With HISS, we obtain for the (110) face of zinc-blende PoZn (d_slab = 20.0 Å) a calculated smallest direct gap of 1.268 eV.
With r²SCAN, we obtain for the Cu_Mg defect (site 1 of 3) in magnesium gallium tin oxide Mg3Ga2SnO8 [#8] (1 out of 6) a substitution energy of 5.07 eV.
With r²SCAN, we obtain for the (110) face of Ti2TaMo3 intermetallic [#99] (d_slab = 4.4 Å) a surface energy of 2.50 J/m².
With HSE06, we obtain for a neutral Ag vacancy (site 1 of 3) in Ag6Zn6Sn [C2/m] (26-atom cell) a density of states within about 0.4 eV of the Fermi level of 0.244 states/eV per atom.
With PBEsol, we obtain for the (11-20) face of vanadium rhodium carbide V2RhC [#194] (d_slab = 5.7 Å) a work function of 4.25 eV.
Calculations on the Ca_Mo defect in wolframite-type MoNiO4 [#13] (25% Ca substitution) with r²SCAN (remark: not the ground state) yield a lattice constant a of 4.509 Å, a lattice constant b of 5.451 Å, a lattice constant c of 5.108 Å, a mean distance from the doped site to its 6 nearest neighbours of 2.265 Å and a change in volume per atom of -0.416 %.
Calculations on the Pb_In defect (site 3 of 3) in ordered In0.5Ga0.375Al0.125N [#35] (1 out of 8) with vdW-DF3-opt1 (remark: doubtful: it includes the strain energy of another functional's geometry) yield a substitution energy of 2.02 eV.
Calculations on the (11-20) surface of La6Co2Pd [P-31m] (13.9 Å film) with HSE12s yield a work function of 2.65 eV.
Calculations on the rhodium platinum germanide RhPtGe [#216] with MS-PBEl (remark: doubtful: it includes the strain energy of another functional's geometry) yield an energy of formation of -0.52 eV per atom.
Calculations on a neutral S-on-Pt antisite in a sheet of Hf2Pt2S3Se5 (36-atom cell, from the pure elements) with SevenNet-l3i5 (machine-learned potential) yield a defect formation energy of 2.06 eV.
With PBEsol+DMFT, we obtain for the (101) face of Fe2AgAl3 intermetallic [#123] (d_slab = 10.9 Å) a largest lasting moment of a d shell in the paramagnet of 2.183 μB and a largest instantaneous moment of a d shell of 2.474 μB.
Calculations on the Rh_Co defect (site 2 of 3) in Ir2Co5 intermetallic [#166] (20% Rh substitution) with PBEsol+DMFT yield a largest lasting moment of a d shell in the paramagnet of 0.697 μB and a largest instantaneous moment of a d shell of 1.624 μB.
Calculations on Nb4GaSb2 [I4/mcm] with PET-OMat-S (machine-learned potential) yield a bulk modulus of 121 GPa.
Calculations on the Vac_Se^0 defect (site 1 of 4) in In3SSe2 [#156] (48-atom supercell) with GW (G0W0@r²SCAN) yield a calculated widest gap near the Fermi level of 0.969 eV and a calculated gap between filled and empty levels of 0.969 eV.
Calculations on RuCo2NiAl4 intermetallic [#5] with vdW-DF2 yield a density of states within about 0.4 eV of the Fermi level of 0.394 states/eV per atom and a largest spin moment on one atom of 0.002 μB.
Calculations on MgLa3Zn4 intermetallic [#166] with HSE06 yield a calculated band gap of 0.00 eV.
Calculations on the (11-20) surface of CsCoF3 [P63/mmc] (12.5 Å film) with HSE06 yield a net moment of 0.60 μB per atom.
Calculations on the In_Sn defect in Pd8AuSn2 intermetallic [#2] (1 out of 6) with PBEsol yield a density of states within about 0.4 eV of the Fermi level of 0.527 states/eV per atom.
Calculations on a neutral Se vacancy (site 1 of 5) in Zr4SnSe5Te5 [P3m1] (45-atom cell) with rVV10 yield a density of states within about 0.4 eV of the Fermi level of 0.433 states/eV per atom.
Calculations on SrAuAg intermetallic [#62] with r²SCAN yield an energy of formation of -0.58 eV per atom.
With PET-OMat-S (machine-learned potential), we obtain for TiPtPdAu intermetallic [#119] a lowest optical phonon at the zone centre (negative if imaginary) of 119.5 cm⁻¹.
With PBEsol, we obtain for the Br_I defect (next to 2 In, 1 Na and 3 Rb) in rubidium sodium indium iodide Rb2NaInI4 [#10] (1 out of 16) a calculated widest gap near the Fermi level of 2.599 eV and a calculated gap between filled and empty levels of 2.599 eV.
With TM, we obtain for the (001) surface of Pt2Cu [Cmcm] (9.7 Å film) (remark: doubtful: it includes the strain energy of another functional's geometry) a surface energy of 2.45 J/m².
Calculations on the (001) surface of HgP2 [P43212] (4.9 Å film) with HISS yield an ionization potential of 5.29 eV.